zinc blende SiGe by DFT-PBE → Debye temperature derived from elastic moduli 445.3 K
Si2Ge3C7 (Cm) by PET-MAD-S 1.6 (machine-learned potential) → Debye temperature derived from elastic moduli 586.4 K